Q: What does PBEsol give for the band of the O-H stretch of weakly hydrogen-bonded OH bonded to Si (the lower in wavenumber of 2 such; 3 modes per cell) at the reacting site before the step O-H* + Si(nPr)(OMe)3 → O-Si(OMe)3* + C3H8 on α-cristobalite SiO2(101) with 4.9 single silanols per nm² (1.6 nm² cell) (remark: not checked against measurements; rough, from few k-points)?
A: The infrared intensity (per cell, summed over both in-plane directions) is 1600 km/mol.